DFT results

fluorinated monoclinic HfO2(-111), with 18.3 F per nm², Cl atom (bonded to Mo; one of 4 alike) of intact adsorbed MoOCl4, coverage 0.76 per nm² by PBEsol ΔSCF on r2SCAN+rVV10 geometries (remark: not checked against measurements; the surface is metastable, as it has a lower form) → core-level Cl 2p3/2 binding-energy shift (relative to Cl bonded to Mo in gaseous MoOCl4) -1.21 eV
α-cristobalite SiO2(101) surface with 4.9 single silanol groups/nm², reaction O-BF2* + H2O → O-BF(OH)* + HF (co-reactant's ligand exchange; following O-H* + BF3 → O-BF2* + HF; the grafted B is bonded to one O of the surface), 1.63 nm² cell by r2SCAN+rVV10 → highest occupied level of the slab (before the step, relative to vacuum) -8.43 eV, lowest unoccupied level of the slab (before the step, relative to vacuum) -1.67 eV, change in the cell's outward dipole (at the transition state, from the surface before the step) 0.16 e Å
TiSi2 (Cmcm), In migration by the vacancy mechanism, on Si's site, paired with a vacancy of Si, axes a < c < b by r2SCAN (remark: this method missed its lab check) → activation energy of diffusion at a fixed vacancy concentration 0.72 eV
CN(ads) on RuAl(110) with Al/Ru termination by rev-vdW-DF2 (remark: this method missed its lab check) → formation energy (against CH4(g), NH3(g) and H2(g)) 1.73 eV
reaction MoI4(g) + NH3(g) → MoN(s) + 3/2 H2(g) + 2 I2(g) by optB88-vdW//rev-vdW-DF2 (remark: this method missed its lab check, putting depositions too far uphill) → electronic reaction energy 0.81 eV, reaction free energy with each gas at 1 bar (200 °C) -0.11 eV, reaction free energy with each gas at 1 bar (300 °C) -0.23 eV, reaction free energy with each gas at 1 bar (400 °C) -0.35 eV
clean AlN(10-10) slab, C atom (bonded to O and W; C-O 1.21 Å, C-W 1.95 Å; one of 2 alike) of intact adsorbed W(CO)6, coverage 1.08 per nm² by r2SCAN on r2SCAN+rVV10 geometries (remark: at best metastable, as a reacted form is lower; a bond of the surface opens) → Bader charge of C (ground state) 0.62 e, range of the initial-state C 1s shifts over the like atoms (highest less lowest) 0.05 eV
the aqueous cleavage of the Zr-O bond of Zr(OH)3-OSi(OH)3 (a cluster model of a silicate of Zr) by HCl, 3 further explicit waters, etchant at 1 mol/L, its parts already together, a path on which the metal first binds the new group by PBE0-D3(BJ)/SMD//B3LYP-D4 (remark: this method missed its lab check; includes the metal's uptake of water; the metal may hold too few waters; forms with a further bridge, which can be much lower, were left out) → Gibbs energy of the second transition state relative to the separated reactants (2 H transfers, 25 °C) -26.0 kJ/mol
ordered Hf0.5Zr0.5O2 (No. 7), La(Zr)-Ti(Hf) associate, polar orthorhombic phase, Hf and Zr in alternate (001) planes, charge 0, spin 1/2, about C1 symmetry, nucleus: O with 2 Zr at 2.04 to 2.17 Å and 1 Hf at 2.13 Å, 2.71 Å from the atom with the most spin by r2SCAN on HSE06 geometries (remark: a lower, rearranged state exists) → quadrupole coupling eQVzz/h of ¹⁷O 1.33 MHz, net spin on the atom (in its Voronoi cell) 0.023 electrons
reaction MoCp(NO)* → Mo(Cp)* + NO* on Mo(110) by harmonic transition-state theory on rev-vdW-DF2 (remark: this method missed its lab check on barriers; an adsorbate's ring lies on the surface, and has nearly left its metal; only an estimate, as no saddle converged) → log10 of the backward rate constant in s⁻¹ (300 °C, per site at unit coverages) 5.5
tausonite (O3SrTi), Pd(Sr) by HSE06 → highest stable charge 2 e, lowest stable charge -2 e
on-surface decomposition of Al(N(CH3)2)3F* to Al(N(CH3)2)2F* and N(CH3)2* on the Al-terminated D023 ZrAl3(110) slab by harmonic transition-state theory on optB88-vdW//rev-vdW-DF2 (remark: the same calculation in rev-vdW-DF2 missed its lab check on barriers) → log10 of the forward rate constant in s⁻¹ (200 °C) 9.4, log10 of the forward rate constant in s⁻¹ (300 °C) 10.1, log10 of the forward rate constant in s⁻¹ (400 °C) 10.5, log10 of the backward rate constant in s⁻¹ (300 °C, per site at unit coverages) -1.0
I-doped β-Ga2O3 (C2/m, 5.56% of O sites substituted, 3.2×10²¹ cm⁻³), periodic array of neutral dopants, site beside 3 Ga (1 of them tetrahedral), at the undoped r2SCAN lattice, no spin-orbit coupling by TASK on r2SCAN geometries (remark: the same calculation in HSE06 missed its lab check) → optical effective mass along a (undoped host with as many electrons in rigid bands) 0.648 m_e, optical effective mass along b (undoped host with as many electrons in rigid bands) 0.576 m_e, optical effective mass normal to a and b (undoped host with as many electrons in rigid bands) 0.571 m_e
intermediate species in the vapor-phase ligand exchange of CoCl2 with SiH2Cl2 producing CoHCl and SiHCl3, quartet, with both the old and the new bonds, off the path by ωB97X-D3(BJ) → Co-Cl distance (bond that the reaction breaks) 2.41 Å, Co-Cl Mayer bond order (bond that the reaction breaks) 0.46, Si-H distance (bond that the reaction breaks) 1.59 Å, Si-H Mayer bond order (bond that the reaction breaks) 0.60, Co-H distance (bond that the reaction forms) 1.73 Å, Co-H Mayer bond order (bond that the reaction forms) 0.35
an extra Rh atom in amorphous sp²-bonded BN, charge +1, Fermi level at mid-gap, mean over cells' lowest sites by HSE06 on r2SCAN geometries (remark: not checked against measurements; the glass is a bond-switching model; the guest binds to a flaw of the glass in some cells; the glass settled further in some cells) → solution energy (against a free Rh atom) -3.39 eV
fluorinated MgO(111) (13.1 bridging F nm⁻²) with 6.6 HF nm⁻² adsorbed, 0.92 nm² cell by r2SCAN+rVV10 (remark: a rebuilt layer, which a real surface needn't reach) → shift of the vacuum level from the unmodified surface (against the potential deep in the slab) -0.38 eV
an intermediate of the gas-phase ligand exchange RhHCl2 + BH3 → RhH2Cl + BH2Cl, triplet, with both the old and the new bonds, off the path by ωB97X-D3(BJ) → Rh-Cl distance (bond that the reaction breaks) 2.56 Å, Rh-Cl Mayer bond order (bond that the reaction breaks) 0.39, B-H distance (bond that the reaction breaks) 1.36 Å, B-H Mayer bond order (bond that the reaction breaks) 0.52, Rh-H distance (bond that the reaction forms) 1.73 Å, Rh-H Mayer bond order (bond that the reaction forms) 0.41